Within MACE-MPA-0 (machine-learned potential), hexagonal IrCo5 (P-62m, hexagonal) (strained +3.6% in shear between [1-100] and [0001]) is found to have an energy relative to the unstrained cell of 3.951 meV/atom and a shear stress of 3.026 GPa.

monoclinic hafnium sesquioxide (C2/m, monoclinic) (uniaxial [010] strain of -1.5%) was studied in PET-OMAD-S (machine-learned potential), where its energy relative to the unstrained cell equals 2.048 meV/atom and its uniaxial stress, positive in tension equals -3.429 GPa.

tetragonal Mn5ZnGa4 (P4/mmm, tetragonal) (under biaxial strain of +1.6% in the (001) plane) was studied in SevenNet-0 (machine-learned potential), where its energy relative to the unstrained cell equals 2.111 meV/atom and its mean in-plane stress, positive in tension equals 1.539 GPa.

Within SevenNet-0 (machine-learned potential), cubic lanthanum aluminum oxide (Pm-3m, cubic) (under biaxial strain of +2% in the (001) plane) is found to have an energy relative to the unstrained cell of 8.740 meV/atom and a mean in-plane stress, positive in tension of 6.144 GPa.

Pb4Bi4Se5Te5 (Pm) (+2.4% biaxial strain in the (001) plane, other dimensions held) was studied in GFN1-xTB (tight binding), where its energy relative to the unstrained cell equals 11.59 meV/atom and its mean in-plane stress, positive in tension equals 2.481 GPa.

InGa7Te2Se6 (P3m1) (+2.4% biaxial strain in the (0001) plane) was studied in rev-vdW-DF2, where its energy relative to the unstrained cell equals 7.994 meV/atom and its mean in-plane stress, positive in tension equals 1.925 GPa.

Within PET-OMat-S (machine-learned potential), monoclinic Zr2FeSi2 (C2/m, monoclinic) (-1.5% strain along the [001] axis, no transverse cell relaxation) is found to have an energy relative to the unstrained cell of 3.062 meV/atom and a uniaxial stress, positive in tension of -4.156 GPa.

trigonal Ga4Al2PSb5 (P3m1, trigonal) (uniaxial [1-100] strain of +2.25%) was studied in r²SCAN, where its energy relative to the unstrained cell equals 4.053 meV/atom and its uniaxial stress, positive in tension equals 2.081 GPa.